DFT results

PBEsol+DMFT run on KTiS2 (R-3m) finished: max. long-lived d moment (PM state) = 0.468 Bohr magnetons, largest instantaneous d-shell magnetic moment = 1.540 Bohr magnetons, QP mass enhancement = 1.524
PBEsol+DMFT run on tetragonal CuO (No. 131), F_O, 25% F doping finished: max. long-lived d moment (PM state) = 0.496 Bohr magnetons, largest instantaneous d-shell magnetic moment = 0.799 Bohr magnetons
PBEsol+DMFT run on trigonal Mn₂Ga₂Sn (No. 164), (101̄0) slab, 7.5 Å thick finished: max. long-lived d moment (PM state) = 3.641 Bohr magnetons, largest instantaneous d-shell magnetic moment = 3.751 Bohr magnetons
PBEsol+DMFT run on tetragonal Ti₃Sb (No. 139) finished: max. long-lived d moment (PM state) = 0.558 Bohr magnetons, largest instantaneous d-shell magnetic moment = 1.737 Bohr magnetons
PBEsol+DMFT run on ZrTiCu, (110) film, about 9 Å thick, with Au for the outermost Cu finished: max. long-lived d moment (PM state) = 0.521 Bohr magnetons, largest instantaneous d-shell magnetic moment = 1.740 Bohr magnetons, QP mass enhancement = 1.181
PBEsol+DMFT run on hexagonal TaMoRh₃Co₃ (No. 187), Rh_Co×, 24 atoms per supercell finished: max. long-lived d moment (PM state) = 0.366 Bohr magnetons, largest instantaneous d-shell magnetic moment = 1.787 Bohr magnetons
PBEsol+DMFT run on tetragonal Ti₈N₄O (No. 115), V_N× (site 1 of 3), 26 atoms per supercell finished: max. long-lived d moment (PM state) = 0.200 Bohr magnetons, largest instantaneous d-shell magnetic moment = 1.614 Bohr magnetons
PBEsol+DMFT run on monoclinic Fe₅Co₃B₈ (No. 8) finished: max. long-lived d moment (PM state) = 0.802 Bohr magnetons, largest instantaneous d-shell magnetic moment = 1.818 Bohr magnetons, QP mass enhancement = 1.857
PBEsol+DMFT run on NiTa2O6 (P42/mnm), (001) surface, 18.0 Å film finished: max. long-lived d moment (PM state) = 1.936 Bohr magnetons, largest instantaneous d-shell magnetic moment = 1.959 Bohr magnetons
PBEsol+DMFT run on rhombohedral FeGa (No. 166), Mg_Fe (site 1 of 3), substituted fraction x = 1/13 finished: max. long-lived d moment (PM state) = 1.448 Bohr magnetons, largest instantaneous d-shell magnetic moment = 2.130 Bohr magnetons
PBEsol+DMFT run on MnRh4NiGa2 (P4/mmm), neutral Ga vacancy (site 1 of 2), 32-atom cell finished: max. long-lived d moment (PM state) = 3.813 Bohr magnetons, largest instantaneous d-shell magnetic moment = 3.947 Bohr magnetons
PBEsol+DMFT run on tetragonal Fe₇Pt₆Pd (No. 123), Ru_Fe (site 1 of 4), 14.3% Ru doping finished: max. long-lived d moment (PM state) = 2.664 Bohr magnetons, largest instantaneous d-shell magnetic moment = 2.857 Bohr magnetons
PBEsol+DMFT run on tetragonal Mn₃Au₄ (No. 139), (110) slab, 4.7 Å thick (remark: not the ground state) finished: max. long-lived d moment (PM state) = 4.012 Bohr magnetons, largest instantaneous d-shell magnetic moment = 4.079 Bohr magnetons
PBEsol+DMFT run on 8H-SiC (No. 186), Pd_Si (site 1 of 4), 3.12% Pd doping finished: max. long-lived d moment (PM state) = 0.140 Bohr magnetons, largest instantaneous d-shell magnetic moment = 0.979 Bohr magnetons
PBEsol+DMFT run on Fe5CoNi4 (P4/mmm), Zn substituting for Fe (site 2 of 3), 20% Zn finished: max. long-lived d moment (PM state) = 2.138 Bohr magnetons, largest instantaneous d-shell magnetic moment = 2.532 Bohr magnetons
PBEsol+DMFT run on Hf4Cr2CN5 (P-3m1) finished: max. long-lived d moment (PM state) = 2.216 Bohr magnetons, largest instantaneous d-shell magnetic moment = 2.641 Bohr magnetons
PBEsol+DMFT run on β-As2Te3 (R-3m), Cr substituting for Te (3-fold site), 1 in 21 finished: max. long-lived d moment (PM state) = 3.762 Bohr magnetons, largest instantaneous d-shell magnetic moment = 3.926 Bohr magnetons
PBEsol+DMFT run on L12 CoPt₃ finished: max. long-lived d moment (PM state) = 1.682 Bohr magnetons, largest instantaneous d-shell magnetic moment = 1.953 Bohr magnetons
PBEsol+DMFT run on MgV2HfO6 (R3) finished: max. long-lived d moment (PM state) = 1.939 Bohr magnetons, largest instantaneous d-shell magnetic moment = 2.143 Bohr magnetons
PBEsol+DMFT run on tetragonal Mn₂Fe₂Co₂GaAl (No. 115), V_Co×, 32 atoms per supercell finished: max. long-lived d moment (PM state) = 2.901 Bohr magnetons, largest instantaneous d-shell magnetic moment = 3.216 Bohr magnetons
PBEsol+DMFT run on orthorhombic TiHf₂NbO₈ (No. 25), V_O× (site 6 of 8), 24 atoms per supercell finished: max. long-lived d moment (PM state) = 0.127 Bohr magnetons, largest instantaneous d-shell magnetic moment = 1.428 Bohr magnetons
PBEsol+DMFT run on orthorhombic CaNi₂O₅ (No. 63) (remark: not the ground state) finished: max. long-lived d moment (PM state) = 1.074 Bohr magnetons, largest instantaneous d-shell magnetic moment = 1.517 Bohr magnetons
PBEsol+DMFT run on trigonal Fe₂Co₃Ge (No. 164), (101̄0) slab, 3.4 Å thick finished: max. long-lived d moment (PM state) = 2.739 Bohr magnetons, largest instantaneous d-shell magnetic moment = 2.887 Bohr magnetons
PBEsol+DMFT run on monoclinic Sc₃NiZn₂ (No. 10) finished: max. long-lived d moment (PM state) = 0.068 Bohr magnetons, largest instantaneous d-shell magnetic moment = 1.021 Bohr magnetons, QP mass enhancement = 1.047
PBEsol+DMFT run on tetragonal CrRuIr₆ (No. 123), Ag_Ru, substituted fraction x = 1/4 finished: max. long-lived d moment (PM state) = 1.014 Bohr magnetons, largest instantaneous d-shell magnetic moment = 2.314 Bohr magnetons
PBEsol+DMFT run on monoclinic Ti₂Cu₃Ga (No. 10) finished: max. long-lived d moment (PM state) = 0.486 Bohr magnetons, largest instantaneous d-shell magnetic moment = 1.714 Bohr magnetons, QP mass enhancement = 1.336
PBEsol+DMFT run on tetragonal Ba₂CaCu₂ZnO₆ (No. 123) finished: max. long-lived d moment (PM state) = 0.292 Bohr magnetons, largest instantaneous d-shell magnetic moment = 0.811 Bohr magnetons, QP mass enhancement = 2.463
PBEsol+DMFT run on monoclinic TaMoSe₄ (No. 6), atomically thin sheet, 1 layer thick finished: max. long-lived d moment (PM state) = 0.217 Bohr magnetons, largest instantaneous d-shell magnetic moment = 1.782 Bohr magnetons, QP mass enhancement = 1.096
PBEsol+DMFT run on wolframite-type ScTaO₄, Mo_Ta, substituted fraction x = 1/4 finished: max. long-lived d moment (PM state) = 0.873 Bohr magnetons, largest instantaneous d-shell magnetic moment = 1.625 Bohr magnetons
PBEsol+DMFT run on Fe3Al (I4/mmm) finished: max. long-lived d moment (PM state) = 2.201 Bohr magnetons, largest instantaneous d-shell magnetic moment = 2.533 Bohr magnetons
PBEsol+DMFT run on tetragonal ScFeSi (No. 139), (100) slab, 3.8 Å thick finished: max. long-lived d moment (PM state) = 1.873 Bohr magnetons, largest instantaneous d-shell magnetic moment = 2.317 Bohr magnetons
PBEsol+DMFT run on rhombohedral LaNiO₃, Sc_Ni, 25% Sc doping finished: max. long-lived d moment (PM state) = 0.858 Bohr magnetons, largest instantaneous d-shell magnetic moment = 1.464 Bohr magnetons